First-principles data

Within r2SCAN, ZrMo3C4 (I4/mmm) is found to have an atomic volume of 11 Å3/atom.
Within PBEsol, Mg2CdZn3S6 (P3m1) is found to have an atomic volume of 17 Å3/atom.
Within PBEsol, La3Y3Bi3Te2Se (Cm) (at 1 GPa) is found to have an atomic volume of 30 Å3/atom.
Within MACE-MPA-0 (machine-learned potential), Ni2GeS4 (I-42m) is found to have an atomic volume of 19 Å3/atom.